{"formula": "O vacancy near the interface of monoclinic-phase HfO2(001) on an amorphous SiO2 layer", "case": "5.9 Å into the monoclinic HfO2 from interface 1", "xc": "HSE06 hybrid DFT", "remark": "one site in one model; shallow levels aren't counted", "q_stable at EF = E_VBM of monoclinic HfO2 [e]": 2, "stable charge state at EF = E_CBM of monoclinic HfO2 [e]": -2}